formula	case	method	remark	result
α-cristobalite SiO<sub>2</sub>(101) surface with 4.9 single silanol groups per nm²	Sb atom (in C4H10O2Sb; bonded to 2 O, and to O of the surface) of the adsorbed product of the step O-H* + Sb(OEt)3 → O-Sb(OEt)2* + EtOH, at a coverage of 0.61/nm²	r²SCAN ΔSCF on r²SCAN+rVV10 geometries	its lab check passed, but had no case like this; its calibration, in a metal, may not carry over; the product may have lower forms; less sure, as electrons probably drifted into a level that the hole pulls down	Sb 3d5/2 BE (vs. E<sub>vac</sub> of the adsorbate-free surface, one-point calibration to experiment) 536.12 eV
bare m-HfO<sub>2</sub>(001) surface	N atom (bonded to 2 C and Hf) of intact adsorbed HfCp(NMe2)3, at a coverage of 0.95/nm²	HSE06 ΔSCF on r²SCAN+rVV10 geometries	its lab check passed, but had no case like this; the surface is metastable, as it has a lower form; partly dissociated, with a bond stretched by over 18%; a bond of the surface opens	N 1s BE (vs. E<sub>vac</sub> of the adsorbate-free surface, one-point calibration to experiment) 402.59 eV